{"formula": "Cu₃TaTe₂Se₂", "sg": "Cmm2", "xc": "r2SCAN+rVV10", "√⟨u²⟩ per Cartesian component for Cu at 298 K [Å]": 0.117, "√⟨u²⟩ per Cartesian component for Ta at 298 K [Å]": 0.082, "√⟨u²⟩ per Cartesian component for Te at 298 K [Å]": 0.101, "√⟨u²⟩ per Cartesian component for Se at 298 K [Å]": 0.101}